First-principles data

Within r2SCAN, KBaAmWO$_6$ [F-43m] is found to have an average atomic basin volume of potassium from Bader analysis of 17.9 Å³, an average atomic basin volume of barium from Bader analysis of 23.4 Å³, an average atomic basin volume of americium from Bader analysis of 16.9 Å³, an average atomic basin volume of tungsten from Bader analysis of 8.6 Å³ and an average atomic basin volume of oxygen from Bader analysis of 14.2 Å³. Within r2SCAN, Sr2Cu4AsP3 [P-4m2] is found to have an average atomic basin volume of strontium from Bader analysis of 17.1 Å³, an average atomic basin volume of copper from Bader analysis of 13.5 Å³, an average atomic basin volume of arsenic from Bader analysis of 20.3 Å³ and an average atomic basin volume of phosphorus from Bader analysis of 21.3 Å³. ZrSnTe$_3$ [Pnma] was studied in r²SCAN+rVV10, where its average atomic basin volume of zirconium from Bader analysis equals 15.1 Å³, its average atomic basin volume of tin from Bader analysis equals 29.4 Å³ and its average atomic basin volume of tellurium from Bader analysis equals 40.2 Å³. Within r²SCAN+U, Cr$_2$Te$_4$O$_{11}$ [P2$_1$/c] is found to have an average atomic basin volume of chromium from Bader analysis of 7.7 Å³, an average atomic basin volume of tellurium from Bader analysis of 20.1 Å³ and an average atomic basin volume of oxygen from Bader analysis of 14.7 Å³. Within r2SCAN, BaSrMgSn [F-43m] is found to have an average atomic basin volume of barium from Bader analysis of 31.4 Å³, an average atomic basin volume of strontium from Bader analysis of 23.6 Å³, an average atomic basin volume of magnesium from Bader analysis of 35.2 Å³ and an average atomic basin volume of tin from Bader analysis of 55.1 Å³. Cs$_2$Li$_2$NpTe$_4$ [C2/m] was studied in r²SCAN+rVV10, where its average atomic basin volume of cesium from Bader analysis equals 39.9 Å³, its average atomic basin volume of lithium from Bader analysis equals 4.0 Å³, its average atomic basin volume of neptunium from Bader analysis equals 22.6 Å³ and its average atomic basin volume of tellurium from Bader analysis equals 51.5 Å³. Within r2SCAN, W2FePt [P4/mmm] is found to have an average atomic basin volume of tungsten from Bader analysis of 14.5 Å³, an average atomic basin volume of iron from Bader analysis of 10.9 Å³ and an average atomic basin volume of platinum from Bader analysis of 18.4 Å³. Within r2SCAN, Ni$_3$Rh$_4$ [Immm] is found to have an average atomic basin volume of nickel from Bader analysis of 10.5 Å³ and an average atomic basin volume of rhodium from Bader analysis of 14.3 Å³. C$_{18}$H$_{14}$O [P-1] was studied in r²SCAN+rVV10, where its average atomic basin volume of carbon from Bader analysis equals 10.5 Å³, its average atomic basin volume of hydrogen from Bader analysis equals 6.8 Å³ and its average atomic basin volume of oxygen from Bader analysis equals 18.2 Å³. Within r²SCAN+rVV10, CuVO$_4$ [Imma] is found to have an average atomic basin volume of copper from Bader analysis of 8.4 Å³, an average atomic basin volume of vanadium from Bader analysis of 6.4 Å³ and an average atomic basin volume of oxygen from Bader analysis of 12.2 Å³. Within r²SCAN+rVV10, TlTmS2 [R-3m] is found to have an average atomic basin volume of thallium from Bader analysis of 28.8 Å³, an average atomic basin volume of thulium from Bader analysis of 14.3 Å³ and an average atomic basin volume of sulfur from Bader analysis of 28.2 Å³. La$_6$PdAg [I4/mmm] was studied in r2SCAN, where its average atomic basin volume of lanthanum from Bader analysis equals 32.4 Å³, its average atomic basin volume of palladium from Bader analysis equals 31.7 Å³ and its average atomic basin volume of silver from Bader analysis equals 30.1 Å³.